Formula  Symmetry  Functional  Lowest zone-center optical phonon frequency (negative if imaginary) [cm^-1]
SrZrPt2  P4/mmm  PET-MAD-S 1.6 (machine-learned potential)  72.86
Ru2NiCu5  P3m1  PET-OMat-S (machine-learned potential)  41.20